We ran transition-state theory on rev-vdW-DF2//r2SCAN+rVV10 on the reaction O-SiMeCl2* + NH3 → O-SiMeCl(NH2)* + HCl (co-reactant's ligand exchange; following O-H* + SiMeCl3 → O-SiMeCl2* + HCl; the grafted Si is bonded to one O of the surface) on α-cristobalite SiO2(101) with 4.9 single silanols per nm² (1.63 nm² cell) (remark: r2SCAN+rVV10 missed its lab check on barriers; the products lie above the transition state) and found that its common logarithm of the rate coefficient in s⁻¹ for reaction from the adsorbed state at T = 300 °C is 4.2 and its common logarithm of the rate coefficient in s⁻¹ for reaction from the adsorbed state at T = 400 °C is 5.1.